DFT results

a 2-atom Au cluster on α-cristobalite SiO2(101) with 4.9 single silanols per nm², lowest form found, unreacted with the surface
functional: HSE06+D3(BJ)//r2SCAN+rVV10
remark: the same calculation in r2SCAN+rVV10 missed its lab check
energy gain per atom on clustering of isolated adatoms (positive if clustering is favorable): 1.34 eV
adatom detachment energy (one atom, final state an isolated adatom): 2.68 eV
per-atom atomization energy of the supported cluster, to free atoms and the bare surface: 1.68 eV

Cu5 cluster on defective freestanding 1L-MoS₂, with 1 of every 16 top-face S atoms missing, lowest form found, unreacted with the surface
functional: rev-vdW-DF2
remark: the same calculation in r2SCAN+rVV10 missed its lab check; each separated part has a vacancy of its own
energy gain per atom on clustering of isolated adatoms (positive if clustering is favorable): -0.33 eV
adatom detachment energy (one atom, final state an isolated adatom): -0.69 eV
energy required to break up into separate 3- and 2-atom clusters on the surface: 0.27 eV

a 2-atom Ta cluster on bare TiN(111), ending in Ti, lowest form found, unreacted with the surface
functional: PBEsol
remark: the same calculation in r2SCAN+rVV10 missed its lab check; includes a change of the slab's own moment; the program warned about an electronic state; the slab's magnetism may be an artefact
energy gain per atom on clustering of isolated adatoms (positive if clustering is favorable): 0.84 eV
adatom detachment energy (one atom, final state an isolated adatom): 1.68 eV
ΔE per atom relative to bulk metal: 1.47 eV
per-atom atomization energy of the supported cluster, to free atoms and the bare surface: 7.47 eV

Ta6 cluster adsorbed on clean alpha-Al₂O₃(0001), lowest form found, unreacted with the surface
functional: rev-vdW-DF2
remark: the same calculation in r2SCAN+rVV10 missed its lab check
energy gain per atom on clustering of isolated adatoms (positive if clustering is favorable): 2.32 eV
adatom detachment energy (one atom, final state an isolated adatom): 2.69 eV
ΔE per atom relative to bulk metal: 2.18 eV
per-atom atomization energy of the supported cluster, to free atoms and the bare surface: 6.07 eV
energy required to break up into separate 4- and 2-atom clusters on the surface: 3.80 eV
energy required to break up into separate 3- and 3-atom clusters on the surface: 3.71 eV

cluster of 5 Ti atoms on a WS₂ monolayer, lowest form found, unreacted with the surface
functional: r2SCAN+rVV10
remark: this method missed its lab check; rests on an intact structure that is metastable against reacting with the surface
energy gain per atom on clustering of isolated adatoms (positive if clustering is favorable): 1.32 eV
adatom detachment energy (one atom, final state an isolated adatom): 1.66 eV
ΔE per atom relative to bulk metal: 1.69 eV
per-atom atomization energy of the supported cluster, to free atoms and the bare surface: 3.18 eV
energy required to break up into separate 3- and 2-atom clusters on the surface: 1.63 eV

Pd_5 adsorbed on the (2×2) O(hcp)/Ru(0001) surface at 0.25 ML O coverage, lowest form found, unreacted with the surface
functional: r2SCAN+rVV10
remark: this method missed its lab check; a larger cell may hold a lower, longer shape; rests on an intact structure that is metastable against reacting with the surface; the slab's magnetism may be an artefact
energy gain per atom on clustering of isolated adatoms (positive if clustering is favorable): 0.23 eV
adatom detachment energy (one atom, final state an isolated adatom): 0.41 eV
per-atom atomization energy of the supported cluster, to free atoms and the bare surface: 3.92 eV
energy required to break up into separate 3- and 2-atom clusters on the surface: 0.58 eV

Ta_2 on clean monoclinic HfO₂(-111), lowest form found, unreacted with the surface
functional: rev-vdW-DF2
remark: the same calculation in r2SCAN+rVV10 missed its lab check; rests on an intact structure that is metastable against reacting with the surface; a cluster reacted with the surface in this method; the heaped form may be barely stable, or a saddle
energy gain per atom on clustering of isolated adatoms (positive if clustering is favorable): 1.29 eV
adatom detachment energy (one atom, final state an isolated adatom): 2.57 eV
ΔE per atom relative to bulk metal: 3.44 eV
per-atom atomization energy of the supported cluster, to free atoms and the bare surface: 4.81 eV

a 3-atom Co cluster on Si(100)-(2×1), with one H on each dimer atom, lowest form found, including any reaction with the surface
functional: rev-vdW-DF2
remark: the same calculation in r2SCAN+rVV10 missed its lab check; an atom lies within the surface; it reacts with the surface, and a lower structure may well be missing
energy gain per atom on clustering of isolated adatoms (positive if clustering is favorable): 0.19 eV
ΔE per atom relative to bulk metal: 1.08 eV
per-atom atomization energy of the supported cluster, to free atoms and the bare surface: 4.10 eV